With PBE0, we obtain for orthorhombic ordered Hg₀.₂₅Zn₀.₇₅S₀.₅Se₀.₅ [Pmm2, orthorhombic] a calculated energy gap of 2.3 eV.

Calculations on MgSe [P42/mnm] (+1.6% biaxial strain in the (100) plane) with r2SCAN+D3(BJ) yield a calculated energy gap of 3.3 eV. Measurements on unstrained MgSe (zincblende, F-43m) find a band gap of 4.0 eV.

With DD-RSH-CAM, we obtain for monoclinic sulphur trioxide [P2₁/c, monoclinic] (+2.25% biaxial strain in (001), no Poisson relaxation) a calculated energy gap of 10.9 eV.

With PBEsol+D3(BJ), we obtain for Cu2ZnSnS4 [I-4] (-2.4% biaxial strain in the (001) plane) a calculated energy gap of 0.3 eV.

With DD-RSH-CAM, we obtain for MgCN2 [R-3m] a calculated energy gap of 6.8 eV.

With hybrid DFT (HSE06), we obtain for rhombohedral I₆SnZr [R-3, rhombohedral] a calculated energy gap of 1.7 eV.

With optB88-vdW, we obtain for rhombohedral F₂Lu₂OSe [R-3m, rhombohedral] (biaxially strained by +2% in the (11-20) plane) a calculated energy gap of 2.5 eV.

With hybrid DFT (HSE06), we obtain for AlB2-type vanadium diboride (ε_[0001] = -1.5%, uniaxial) a calculated energy gap of 0.0 eV. Experimentally, unstrained VB2 (P6/mmm) has a band gap of 0 eV (a metal, no gap).

With B3PW91, we obtain for rhombohedral ordered Mg₀.₄Hg₀.₆Se₀.₆Te₀.₄ [R3m, rhombohedral] (+3% biaxial strain in (0001), no Poisson relaxation) a calculated energy gap of 0.3 eV.

With hybrid DFT (HSE06), we obtain for Sr2SnO2SeS [Cm] (+0.5% biaxial strain in the (100) plane) a calculated energy gap of 3.1 eV.

With PBEsol+SOC, we obtain for hexagonal CoN₂W [P6₃mc, hexagonal] (remark: not the ground state) a calculated energy gap of 0.0 eV.

With DFT-PBEsol, we obtain for MgHg2ZnTe4 [P3m1] (+3.38% shear strain between [11-20] and [0001]) (remark: doubtful: the gap is so narrow that the bands may be crossed or inverted) a calculated energy gap of 0.1 eV.

With HISS, we obtain for trigonal HfI₆Ru [P-31m, trigonal] (biaxially strained by -1.5% in the (0001) plane) a calculated energy gap of 2.9 eV.

With DFT (r2SCAN), we obtain for rhombohedral AlNiO₆Pr₂ [R-3, rhombohedral] a calculated energy gap of 0.0 eV.

Calculations on cubic CaGaMgSr [F-43m, cubic] with hybrid DFT (HSE06) yield a calculated energy gap of 0.0 eV.

With r2SCAN+D3(BJ), we obtain for orthorhombic ordered Hf₀.₇₅Zr₀.₂₅AuAl [Imm2, orthorhombic] a calculated energy gap of 0.0 eV.

With DFT (r2SCAN), we obtain for tetragonal CoIr₅ [P4/mmm, tetragonal] a calculated energy gap of 0.0 eV.

Calculations on tetragonal AuGaYZn₂ [I-4m2, tetragonal] with hybrid DFT (HSE06) yield a calculated energy gap of 0.0 eV.

Calculations on orthorhombic gallium oxychloride [Pmmn, orthorhombic] with evGW@r2SCAN yield a calculated energy gap of 6.9 eV.

Calculations on tetragonal LiS₂Sc [I4₁/amd, tetragonal] with hybrid DFT (HSE06) yield a calculated energy gap of 2.3 eV.

With hybrid DFT (HSE06), we obtain for Pb3STe2 [Imm2] (on the lattice of Hg3STe2) (remark: doubtful: the cells may differ in a second way, such as a distortion that only some of them made, so their differences needn't come from the stated change) a calculated energy gap of 0.3 eV.

With hybrid DFT (HSE06), we obtain for Sr2Mg4BiSb3 [Amm2] a calculated energy gap of 0.7 eV.

With DD-RSH-CAM, we obtain for tetragonal KLi₂PS₄ [I-42m, tetragonal] (keeping the KLi₂AsS₄ lattice) a calculated energy gap of 4.8 eV.

Calculations on Ba3HfZrTiO9 [P3m1] (+2% biaxial strain in the (0001) plane, other dimensions held) with vdW-DF2 yield a calculated energy gap of 2.3 eV.